Compound & Case & Method & Remark & Result \\
\hline
bare silicon (001) surface with a 2×1 reconstruction & band of the Si-O stretch of OH bonded to Si (mixed with the motion of the slab's own bonds; bend of OH bonded to Si; the higher in wavenumber of 2 such; one mode per cell) at the reacting site after the step H2O(g) → OH* + H* (at the two atoms of one dimer (bare Si and bare Si)), slab model with a cell area of 2.4 nm² & GGA-PBEsol & the product may have lower forms & average interatomic distance in the bonds that stretch 1.667 angstrom \\
β-Si3N4(0001) with surface densities of 6.0 nm⁻² for NH2 and 6.0 nm⁻² for NH & band of the Hf-N stretch of N bonded to two C and Hf (mixed with the torsion of CH3 bonded to N; one mode per cell) at the reacting site after the step N-H* + HfCp(NMe2)3 → N-Hf(C5H5)(NMe2)2* + HNMe2, slab model with a cell area of 1.5 nm² & r2SCAN+rVV10 & the product may have lower forms & average interatomic distance in the bonds that stretch 2.073 angstrom; Cartesian interatomic force constant along the bond 14.3 eV/Å² \\
GaN(10-10), with one NH2 on each top Ga and one H on each top N & band of the symmetric N-H stretch of weakly hydrogen-bonded NH2 bonded to Ga (6 modes per cell), 1.0 nm² cell & r2SCAN+rVV10 & - & average interatomic distance in the bonds that stretch 1.019 angstrom; Cartesian interatomic force constant along the bond 39.2 eV/Å²; d(H···N) 2.25 angstrom \\
amorphous SiO2 surface with 4.1 OH groups per nm² & band of the Si-H stretch of SiH bonded to two Cl and O (one mode per cell) at the reacting site before the step O-SiHCl2* + H2O → O-SiHCl(OH)* + HCl (earlier: SiHCl3 binds at O-H and loses Cl as HCl), slab model with a cell area of 1.5 nm² & GGA-PBEsol & one small patch, and a learned potential made the glass & average interatomic distance in the bonds that stretch 1.478 angstrom \\